Compound	Symmetry	Functional	Result
ordered In0.5Al0.5S	P-1	DFT (r2SCAN)	modulus of rigidity (Hill average) 10.32 GPa; Hill Young's modulus EH 26.81 GPa; polycrystalline Poisson's ratio ν (Hill average) 0.299; vL (polycrystal) 3.231 km s⁻¹; aggregate shear-wave velocity VS 1.729 km s⁻¹; elastic-constant Debye temperature TD 197.2 K
Zn2CaCs2Se3S	Cm	DFT (PBEsol)	modulus of rigidity (Hill average) 17.63 GPa; Hill Young's modulus EH 43.69 GPa; highest Gamma-point phonon wavenumber of the calculated cell 251.7 cm^-1; ΔH_mix relative to Cs2CaZn2S4 (C2/m) and Cs2CaZn2Se4 (C2/m) 8.068 meV per atom; polycrystalline Poisson's ratio ν (Hill average) 0.239; vL (polycrystal) 3.317 km s⁻¹